First-principles data

1. Ti6NbMoC4 (R3m), neutral Ti vacancy (site 1 of 2), 24-atom cell: r²SCAN mean outward NN displacement Δr around the defect 0.044 angstrom, displacement d$_{max}$ of the most displaced host atom 0.096 angstrom
2. rhombohedral MoO$_{6}$Sr$_{3}$ (R$\bar{3}$), V$_{\mathrm{O}}^{×}$ defect (site 1 of 2), 40-atom host supercell: HSE06 mean outward NN displacement Δr around the defect 0.115 angstrom, displacement d$_{max}$ of the most displaced host atom 1.146 angstrom
3. tetragonal AlFe$_{2}$Ta (P4/mmm), V$_{\mathrm{Ta}}^{×}$ defect, 32-atom host supercell: r²SCAN mean outward NN displacement Δr around the defect -0.026 angstrom, displacement d$_{max}$ of the most displaced host atom 0.115 angstrom
4. triclinic Au$_{13}$Pt$_{2}$ (P$\bar{1}$), V$_{\mathrm{Au}}^{×}$ defect (site 6 of 7), 30-atom host supercell: r²SCAN mean outward NN displacement Δr around the defect -0.058 angstrom, displacement d$_{max}$ of the most displaced host atom 0.128 angstrom
5. tetragonal Hf$_{2}$RuZn (P4/mmm), Zn$_{\mathrm{Ru}}^{×}$ defect, 32-atom host supercell: r²SCAN mean outward NN displacement Δr around the defect 0.018 angstrom, displacement d$_{max}$ of the most displaced host atom 0.018 angstrom
6. rhombohedral Hf$_{3}$N$_{8}$Y$_{5}$ (R$\bar{3}$m), V$_{\mathrm{Y}}^{×}$ defect (site 1 of 3), 32-atom host supercell: r²SCAN mean outward NN displacement Δr around the defect 0.070 angstrom, displacement d$_{max}$ of the most displaced host atom 0.133 angstrom
7. orthorhombic AuLaSi$_{3}$Y (Fmmm), Si$_{\mathrm{Au}}^{×}$ defect, 24-atom host supercell: r²SCAN mean outward NN displacement Δr around the defect -0.032 angstrom, displacement d$_{max}$ of the most displaced host atom 0.103 angstrom
8. orthorhombic Mo$_{3}$Ti (Cmmm), Ti$_{\mathrm{Mo}}^{×}$ defect (next to 6 Mo and 2 Ti), 36-atom host supercell: r²SCAN mean outward NN displacement Δr around the defect 0.035 angstrom, displacement d$_{max}$ of the most displaced host atom 0.075 angstrom